{"formula": "the reaction Mo(acac)3* → Mo(CH3C(O)CC(CH3)O)(acac)2* + H* on Mo(110) precovered with 11.4 Si per nm²", "case": "1.75 nm² cell, acac: acetylacetonate", "xc": "RPBE//rev-vdW-DF2", "TS energy vs. gas-phase reactant [eV]": 1.75}
{"formula": "reaction IrCp(CO)2* → IrCp(CO)* + CO* on Ir(111) precovered with 5.6 NH per nm²", "case": "1.61 nm² surface supercell", "xc": "RPBE//rev-vdW-DF2", "remark": "the layer has a lower arrangement that the search missed; counts from the reactant's rearranged layer; the top may be too high, as its layer is in a higher form than the reactant's; the search may have missed a lower arrangement of the layer", "TS energy vs. gas-phase reactant [eV]": 0.24}
{"formula": "HCHO* → HCO* + H* on Ru(0001) at a p-cymene precoverage of 0.6 nm⁻²", "case": "1.59 nm² cell, cymene: p-cymene", "xc": "RPBE//rev-vdW-DF2", "remark": "any barrier to entering the layer is left out", "TS energy vs. gas-phase reactant [eV]": -0.40}